First-principles data

DFT-HSE06 gives AsTeI [P3m1] a computed minimum vertical gap between the valence and conduction bands of 1.44 eV.

r2SCAN+rVV10, calibrated gives Gd2SnO2Cl4 [P-3m1] an isomer shift δ(¹¹⁹Sn) of 4.41 mm/s.

r2SCAN with spin-orbit coupling, by independent particles and with the shift to HSE06's gap, at 589 nm predicts that Ca₄AsCl₅ [P3̄m1, no. 164] (gap: HSE06, wavelength: 589, thickness: 500) has a refractive index at 589 nm including spin-orbit coupling (for photon energies below the direct gap) of 1.97 and a Δn at 589 nm (with SOC, for hν < direct Eg) of 0.015.

r2SCAN+rVV10 predicts that Y₂AsO₄N₃ [P1̄, no. 2] has a mass density of 4.19 g/cc, an energy relative to competing phases of 241 meV per atom and a cohesive energy Ec of 5.74 eV atom⁻¹.

r2SCAN+rVV10 gives ZnHgLi₂ [F4̄3m, no. 216] a computed VBM–CBM gap of 0.00 eV.

DFT-HSE06 gives LuAl₃B₄O₁₂ [R32, no. 155] a computed VBM–CBM gap of 7.69 eV.

DFT-PBEsol predicts that PtCa₂LiN₂ [Pmmm, no. 47] has a net magnetic moment μ of 0.00 μB per atom.

DFT-r2SCAN predicts that Nb11Pt5 [I-42m] has a net magnetic moment μ of 0.00 μB per atom.